At the r2SCAN+rVV10 on r2SCAN geometries level, Y interstitial in a-SiO₂ (charge state 0, averaged over the lowest-energy site in each cell) (remark: not checked against measurements; a learned potential made the glass) shows an incorporation energy with respect to bulk Y of 0.08 eV and a solution energy relative to a free Y atom of -4.26 eV.

According to PBEsol on HSE06 geometries, a Ta interstitial defect in monoclinic HfO₂ (charge -2, spin 1/2, about C1 symmetry, nucleus: O with 4 Hf at 2.15 to 2.27 Å and 1 Ta at 2.22 Å, 2.22 Å from the atom with the most spin) (remark: this charge is never the stable one; the sign means little, as η is near 1) has an eQV_zz/h at the ¹⁷O nucleus of 1.64 MHz.